First-principles data

| crystal | space group | system | theory | result |
|---|---|---|---|---|
| stannite Cu2HgS4Sn | - | at p = 8 GPa | r²SCAN | median energy of optical excitations 3.852 eV |
| Ag2S3SeSnSr | P2_1, no. 4 | - | GW (G0W0@r2SCAN) | median energy of optical excitations 6.047 eV |
| silver phosphate | P-43n, no. 218 | biaxially strained by +0.75% in the (001) plane | r²SCAN | median energy of optical excitations 8.249 eV; strain energy Es 0.369 meV atom⁻¹; mean in-plane stress (negative in compression) 0.728 GPa |
| ordered Mg0.5Cd0.5Se | Amm2, no. 38 | biaxially strained by +0.5% in the (100) plane | SOGGA | median energy of optical excitations 5.292 eV; strain energy Es 0.052 meV atom⁻¹; mean in-plane stress (negative in compression) 0.164 GPa |